Ga vacancy near the Al2SiO5/GaN(0001) interface, 4.1 Å into the GaN from interface 2, the N face, (000-1), of GaN against Al2SiO5, at a site bonded to 4 N / HSE06 hybrid DFT (remark: one site in one model; a nearby site is lower; a lower state of another sort isn't counted; this method missed its lab check) / vertical transition level relative to the valence band maximum of GaN, q = -2 → -3 3.09 eV / reorganisation energy released in charge state -3 after vertical charge transition from -2 0.80 eV / vertical transition level relative to the valence band maximum of GaN, q = -3 → -2 1.71 eV / reorganisation energy released in charge state -2 after vertical charge transition from -3 0.58 eV / mass-weighted atomic displacement on charge capture or emission, ΔQ (-2/-3) 2.2 amu^½ Å
near-interface H interstitial at HfO2 on GaN(0001), 1.1 Å into the amorphous HfO2 from interface 1, the Ga face, (0001), of GaN against HfO2, bonded to 1 O at charge +1, bonded to 1 Ga + 1 Hf at charge -1 / HSE06 hybrid DFT (remark: one site in one model; one charge is only metastable; the H stays a proton, with its electrons on the stack's own atoms; this method missed its lab check; includes rebonding) / vertical transition level relative to the valence band maximum of GaN, q = 0 → +1 2.76 eV / reorganisation energy released in charge state +1 after vertical charge transition from 0 2.60 eV / mass-weighted atomic displacement on charge capture or emission, ΔQ (+1/0) 24.2 amu^½ Å
single nitrogen vacancy near the interface of fully strained Al0.5Ga0.5N on (0001)-oriented GaN, 4.1 Å into the Al0.5Ga0.5N from interface 2, the N face, (000-1), of GaN against Al0.5Ga0.5N, at a site bonded to 2 Al + 2 Ga / HSE06 hybrid DFT (remark: one site in one model; a metastable level; this method missed its lab check) / vertical transition level relative to the valence band maximum of GaN, q = +2 → +1 1.41 eV / reorganisation energy released in charge state +1 after vertical charge transition from +2 1.08 eV / mass-weighted atomic displacement on charge capture or emission, ΔQ (+2/+1) 3.8 amu^½ Å